With r²SCAN, we obtain for orthorhombic Mg₃O₂S₃SeTe₂Zn₅ (space group No. 25) a nearest-neighbor distance averaged over Mg atoms of 2.221 Å.